Calculated properties

[r2SCAN+rVV10] C12H8CdI2N2 in C2/c, No. 15: electron occupation of the 2p subshell per carbon atom = 2.7, C 2p-band center vs. VBM (occupied states) = -5.27 eV, electron occupation of the 5p subshell per iodine atom = 5.6, I 5p-band center vs. VBM (occupied states) = -0.88 eV
[r²SCAN] V2CSb in P63/mmc, No. 194: magnetization M = 0.0 μB/atom
[r²SCAN] Pt6TiZr in P4/mmm, No. 123: NN Pt–Pt separation = 2.77 angstrom, nearest-neighbour Ti–Pt distance = 2.77 angstrom, nearest-neighbour Zr–Pt distance = 2.81 angstrom
[r²SCAN] Ga2Au7Ag2 in Immm, No. 71: real part of the dielectric constant at a wavelength of 633 nm = -19, optical dielectric constant (imaginary part, 633 nm) = 13